Simulation summary

[PET-OMat-S (machine-learned potential)] intermetallic Ba₂Ag₃In (Cm) (remark: without LO-TO splitting): ω_max(Γ) = 117 cm^-1